First-principles data

amorphous Al2O3 with 7.2 F/nm², ligand transfer F* + Zn(C2H5)2 → C2H5* + ZnF(C2H5), which hands C2H5 to a top Al atom (originally bonded to 2 O and 2 F), A = 1.11 nm² per surface cell / r2SCAN+rVV10 (remark: one patch of a glass that a learned potential made; the surface is metastable, as it has a lower form) / zero-point energy contribution to the activation energy from the adsorbed state: 0.00 eV / zero-point energy correction to the transition-state energy, relative to the separated reactants: 0.03 eV / ZPE correction to the adsorption energy before reaction: 0.03 eV / ZPE correction to the reaction energy (separated reactants → separated products): 0.01 eV
germanium (100) surface in the 2×1 reconstruction with one bromine atom at each end of every dimer, etch step (*Ge)GeBr3 + HCl(g) → *GeH + GeBr3Cl(g) (HCl breaking the last Ge-Ge back bond; once the site has reacted with 2 Br2), 1.28 nm² slab model / r2SCAN+rVV10 (remark: includes the strain of a crowded layer; other bonds change too; the saddle covers only a later part of the step) / zero-point correction to the activation barrier (from the start of the path): -0.08 eV / ZPE correction to the transition-state energy relative to the separated reactants: -0.06 eV
hydroxylated monoclinic HfO2(001), with 7.6 bridging OH per nm², reaction O-H* + SiH(NMe2)3 → O-SiH(NMe2)2* + HNMe2 (first ligand exchange), 1.06 nm² cell / r2SCAN+rVV10 / zero-point vibrational energy (ZPVE) correction to the barrier from the adsorbed state: -0.02 eV / zero-point energy correction to the transition-state energy relative to the separated reactants: 0.02 eV / ZPE correction to the pre-reaction adsorption energy: 0.04 eV / ZPE correction to the reaction energy from separated reactants to separated products: 0.03 eV
bare monoclinic ZrO2(-111), reaction AlMe2(OiPr) → AlMe(OiPr)* + Me* (dissociative adsorption), 1.33 nm² cell / r2SCAN+rVV10 / zero-point vibrational energy (ZPVE) correction to the barrier from the adsorbed state: -0.02 eV / zero-point energy correction to the transition-state energy relative to the separated reactants: 0.01 eV / ZPE correction to the pre-reaction adsorption energy: 0.03 eV / zero-point correction to the reaction energy from the separated reactants to the product: 0.03 eV
(-111)-oriented β-ZrF4 surface, ligand transfer F* + Ga(NMe2)3 → NMe2* + GaF(NMe2)2, which hands NMe2 to a top Zr atom (originally bonded to 6 F), A = 1.80 nm² per surface cell / r2SCAN+rVV10 / zero-point energy contribution to the activation energy from the adsorbed state: 0.00 eV / zero-point energy correction to the transition-state energy, relative to the separated reactants: 0.02 eV / ZPE correction to the adsorption energy before reaction: 0.02 eV / ZPE correction to the reaction energy (separated reactants → separated products): 0.00 eV
α-cristobalite SiO2(101) with 4.9 F atoms per nm², ligand transfer F* + TiBr4 → Br* + TiFBr3, which hands Br to a top Si atom (originally bonded to 3 O and 1 F), A = 1.63 nm² per surface cell / r2SCAN+rVV10 / zero-point energy contribution to the activation energy from the adsorbed state: -0.02 eV / zero-point energy correction to the transition-state energy, relative to the separated reactants: -0.01 eV / ZPE correction to the adsorption energy before reaction: 0.01 eV / ZPE correction to the reaction energy (separated reactants → separated products): -0.02 eV
GaAs(100) 2×2 reconstruction with one H per surface As dimer, etch step *AsH + HI(g) → I (on 2 Ga) + *AsH-H (HI splitting its H-I bond), A = 1.28 nm² per surface cell / r2SCAN+rVV10 / zero-point energy contribution to the activation energy from the adsorbed state: -0.04 eV / zero-point energy correction to the transition-state energy, relative to the separated reactants: -0.02 eV / ZPE correction to the adsorption energy before reaction: 0.02 eV / zero-point energy correction to the reaction energy, from separated reactants to product: 0.07 eV
symmetric-dimer (2×1) reconstruction of bare diamond(100), etch step NF3(g) → F (on 1 C) + NF2 (near the surface, with no covalent bond to it) (NF3 breaking its N-F bond), 1.01 nm² slab model / r2SCAN+rVV10 (remark: r2SCAN+rVV10's magnetism here may be an artefact) / zero-point contribution to the activation barrier measured from the adsorbed reactant: -0.03 eV / ZPE correction to the transition-state energy relative to the separated reactants: -0.02 eV / zero-point energy correction to the adsorption energy prior to reaction: 0.01 eV
AlF3/α-AlF3(01-12) with one AlF3 unit added, ligand transfer F* + SiI(CH3)3 → I* + SiF(CH3)3, which hands I to the added Al atom (originally bonded to 5 F), A = 1.92 nm² per surface cell / r2SCAN+rVV10 / zero-point energy contribution to the activation energy from the adsorbed state: -0.04 eV / zero-point energy correction to the transition-state energy, relative to the separated reactants: -0.03 eV / ZPE correction to the adsorption energy before reaction: 0.01 eV
clean (100) surface of TiN, reaction Si(OEt)4 → Si(OEt)3* + OEt* (dissociative adsorption), lateral cell area of 1.16 nm² / r2SCAN+rVV10 (remark: crowded by its periodic images) / ZPE contribution to the surface reaction barrier Ea, referenced to the adsorbed reactant: -0.05 eV / zero-point energy correction to the transition-state energy relative to the separated reactants: -0.04 eV
OH-covered bixbyite In2O3(111), bridging OH site density 3.4 per nm², reaction O-H* + SnCl4 → O-SnCl3* + HCl (first ligand exchange), lateral cell area of 1.78 nm² / r2SCAN+rVV10 / ZPE contribution to the surface reaction barrier Ea, referenced to the adsorbed reactant: -0.08 eV / zero-point energy correction to the transition-state energy relative to the separated reactants: -0.05 eV / ZPE correction to the adsorption energy of the unreacted adsorbed state: 0.03 eV / ZPE correction to the reaction energy, separated reactants → separated products: -0.07 eV
amorphous Si3N4 with 4.3 NH2 and 4.3 NH per nm², etch step (*N)2Si(OH)2 + H2O(g) + H2O(g) → (*N)Si(OH)3 + *NH + H2O(g) (H2O breaking the Si-N back bond, with a second H2O as the proton's relay; once the site has reacted with 1 H2O), at the Si that starts bonded to O at 1.63, O at 1.66, N at 1.75 and N at 1.79 Å, whose 1.75 Å bond breaks, 1.16 nm² cell / r2SCAN+rVV10 (remark: one patch of a glass that a learned potential made; one site of one small amorphous model; the surface is metastable, as it has a lower form) / zero-point contribution to the activation barrier measured from the adsorbed reactant: -0.11 eV / ZPE correction to the transition-state energy relative to the separated reactants: 0.12 eV / zero-point vibrational energy (ZPVE) correction to the coadsorption energy of the two unreacted molecules: 0.23 eV
OH/H2O-terminated GaN(0001) in a 3:1 ratio over all outermost Ga atoms, reaction O-H* + InMe3 → O-InMe2* + CH4 (first ligand exchange), lateral cell area of 1.05 nm² / r2SCAN+rVV10 (remark: other bonds change too; the polar slab has an unscreened field) / ZPE contribution to the surface reaction barrier Ea, referenced to the adsorbed reactant: -0.10 eV / zero-point energy correction to the transition-state energy relative to the separated reactants: -0.05 eV / ZPE correction to the adsorption energy of the unreacted adsorbed state: 0.04 eV / ZPE correction to the reaction energy, separated reactants → separated products: 0.03 eV
Si(110):F (1 F per top Si), etch step (*Si)(*SiF)2SiF + F2(g) → (*Si)(*SiF)SiF2 + *SiF2 (F2 breaking the Si-Si chain bond), 1.25 nm² slab model / r2SCAN+rVV10 / zero-point contribution to the activation barrier measured from the adsorbed reactant: -0.02 eV / ZPE correction to the transition-state energy relative to the separated reactants: -0.01 eV / zero-point energy correction to the adsorption energy prior to reaction: 0.02 eV
pristine Cu(111) surface, reaction NH3 → NH2* + H* (dissociative adsorption), lateral cell area of 0.88 nm² / r2SCAN+rVV10 / ZPE contribution to the surface reaction barrier Ea, referenced to the adsorbed reactant: -0.23 eV / zero-point energy correction to the transition-state energy relative to the separated reactants: -0.14 eV / ZPE correction to the adsorption energy of the unreacted adsorbed state: 0.09 eV / zero-point energy correction to the reaction energy from the separated reactants to the product: -0.07 eV
pristine Ta(110) surface, reaction Co(C5H5)(CO)* → Co(C5H5)* + CO* (further dissociation; following CoCp(CO)2 → Co(C5H5)(CO)* + CO*; the grafted Co is bonded to four Ta of the surface), lateral cell area of 1.23 nm² / r2SCAN+rVV10 (remark: a structure isn't fully relaxed; the saddle may be that of another motion) / zero-point vibrational energy correction to the barrier height: -0.02 eV